{"formula": "rhombohedral NdPb₄Te₅", "sg": "R3̄m, No. 166", "xc": "r²SCAN+rVV10", "V/N [Å^3/atom]": 35}